First-principles data

| Crystal | Space group | System | Functional | q_Bader(Na) at the transition state [e] | Magnetic moment of Na at the transition state [Bohr magnetons] | Transition-state relaxation volume [Å3] | Minimum Na-C distance at the transition state [Å] |
|---|---|---|---|---|---|---|---|
| zirconium carbide (ZrC) | Fm3̄m | vacancy-assisted sodium migration, on the Zr sublattice, in a pair with one Zr vacancy | r2SCAN | 0.80 | 0 | 10.5 | 2.32 |